{"compound": "LuZnRbBr6", "space_group": "P312, #149", "method": "DFT (PBEsol)", "remark": "without LO-TO splitting", "top optical phonon [cm-1]": 184}
{"compound": "Hf2BiKO6", "space_group": "P4mm, #99", "method": "hybrid DFT (HSE06)", "remark": "without LO-TO splitting", "top optical phonon [cm-1]": 794}
{"compound": "Nb3TaN4", "space_group": "Cmm2, #35", "method": "DFT (PBEsol)", "remark": "without LO-TO splitting", "top optical phonon [cm-1]": 575}
{"compound": "InGaLu3N5", "space_group": "Imm2, #44", "method": "DFT (PBEsol)", "remark": "without LO-TO splitting", "top optical phonon [cm-1]": 616}
{"compound": "GaNb5", "space_group": "P2/m, #10", "system": "+0.75% uniaxial strain parallel to [100]", "method": "DFT (PBEsol)", "remark": "doubtful: it relaxed to a cell whose proportions differ from the given one's by over 8%; without LO-TO splitting", "top optical phonon [cm-1]": 240}
{"compound": "IrFe4", "space_group": "I4/m, #87", "system": "+2% uniaxial strain parallel to [110]", "method": "SevenNet-0 (machine-learned potential)", "remark": "without LO-TO splitting", "top optical phonon [cm-1]": 304}
{"compound": "WPtAg", "space_group": "P4/nmm", "system": "+1.2% biaxial strain in the (001) plane", "method": "DFT (r2SCAN)", "remark": "without LO-TO splitting", "top optical phonon [cm-1]": 215}
{"compound": "SnSeTe", "space_group": "P-3m1, #164", "system": "-3% (0001) biaxial strain", "method": "DFT-LDA", "remark": "doubtful: it relaxed to a cell whose proportions differ from the given one's by over 8%; without LO-TO splitting", "top optical phonon [cm-1]": 233}
{"compound": "CaYCuAl", "space_group": "F-43m", "system": "on the lattice of CaYCuGa", "method": "hybrid DFT (HSE06)", "remark": "without LO-TO splitting", "top optical phonon [cm-1]": 253}
{"compound": "MgSr5S6", "space_group": "C2/m, #12", "system": "+2.4% uniaxial strain parallel to [010]", "method": "DFT (r2SCAN)", "remark": "without LO-TO splitting", "top optical phonon [cm-1]": 262}
{"compound": "SnPt2Y2", "space_group": "Immm, #71", "method": "DFT (PBEsol)", "remark": "without LO-TO splitting", "top optical phonon [cm-1]": 189}
{"compound": "GaRh7", "space_group": "Fm-3m, #225", "method": "DFT (r2SCAN)", "remark": "without LO-TO splitting", "top optical phonon [cm-1]": 265}
{"compound": "RhCu2Ir2", "space_group": "C2/m, #12", "method": "PET-OMat-S (machine-learned potential)", "remark": "without LO-TO splitting", "top optical phonon [cm-1]": 249}
{"compound": "Pd2Mg3Ca2", "space_group": "C2/m, #12", "system": "+1% (001) biaxial strain", "method": "DFT (r2SCAN)", "remark": "without LO-TO splitting", "top optical phonon [cm-1]": 275}
{"compound": "GeSc2Se4", "space_group": "R3m", "method": "r2SCAN+rVV10", "remark": "without LO-TO splitting", "top optical phonon [cm-1]": 299}
{"compound": "NbS", "space_group": "Pm-3m, #221", "method": "optB88-vdW", "remark": "without LO-TO splitting", "top optical phonon [cm-1]": 376}